DFT (r2SCAN) run on LiMnS2 (P4/mmm) finished: formation enthalpy = -1.05 eV atom⁻¹
DFT (r2SCAN) run on niobium nitride (Pm-3m) finished: formation enthalpy = -0.73 eV atom⁻¹; vs experiment: NbN (phase not stated): formation enthalpy -246.7 kJ/mol (298 K)
r2SCANh run on K2PtH6 (Fm-3m) finished: formation enthalpy = -0.50 eV atom⁻¹
r2SCAN+rVV10 run on TiMoO2(PO4)2 (P4/n) finished: formation enthalpy = -2.53 eV atom⁻¹
DFT (r2SCAN) run on Cr3Si-type Mo3Sn finished: formation enthalpy = 0.06 eV atom⁻¹
DFT (r2SCAN) run on Lu7HfCu8Si8 (P-3m1) finished: formation enthalpy = -0.66 eV atom⁻¹
DFT (r2SCAN) run on WMnP (Pnma) finished: formation enthalpy = -0.31 eV atom⁻¹
DFT-PBEsol run on HfRh2Cd (Fm-3m) finished: formation enthalpy = -0.67 eV atom⁻¹
r2SCAN+rVV10 run on BeSn2OF4 (P-1) finished: formation enthalpy = -2.58 eV atom⁻¹
r2SCAN+rVV10 run on CuGe2P3 (Cc) finished: formation enthalpy = -0.14 eV atom⁻¹
DFT (r2SCAN) run on Li8MgNp2O12 (P-1) finished: formation enthalpy = -2.50 eV atom⁻¹
DFT (r2SCAN) run on Sr2CaNbSb3O (Pnma) finished: formation enthalpy = -1.41 eV atom⁻¹
DFT (r2SCAN) run on Ca2La2O(BO3)2F2 (P-62m) finished: formation enthalpy = -3.47 eV atom⁻¹
DFT (r2SCAN) run on Pt2BeZn (P4/mmm) finished: formation enthalpy = -0.71 eV atom⁻¹
DFT (r2SCAN) run on Ti2CSb (P6_3/mmc) finished: formation enthalpy = -0.77 eV atom⁻¹
DFT (r2SCAN) run on Mg2InO2(BO3) ludwigite finished: formation enthalpy = -2.60 eV atom⁻¹
r2SCAN+rVV10 run on BaMgH2F2 (Cmc2_1) finished: formation enthalpy = -2.28 eV atom⁻¹
DFT (r2SCAN) run on ScZrInN (P-3m1) finished: formation enthalpy = -1.28 eV atom⁻¹
DFT (r2SCAN) run on FeTiS (F-43m) finished: formation enthalpy = -0.62 eV atom⁻¹
DFT (r2SCAN) run on KBaNiGe (Cmcm) finished: formation enthalpy = -0.37 eV atom⁻¹
rev-vdW-DF2 run on Ba2OS (P4/nmm) finished: formation enthalpy = -2.38 eV atom⁻¹
r2SCAN+rVV10 run on CdI2-type zinc hydroxide finished: formation enthalpy = -1.29 eV atom⁻¹; vs experiment: Zn(OH)2 (amorphous): formation enthalpy -1.331 eV/atom (291 K)
r2SCAN+rVV10 run on BaBi2 (Cmcm) finished: formation enthalpy = -0.79 eV atom⁻¹
r2SCAN+rVV10 run on Hg3I2Br (I4/mmm) finished: formation enthalpy = -0.35 eV atom⁻¹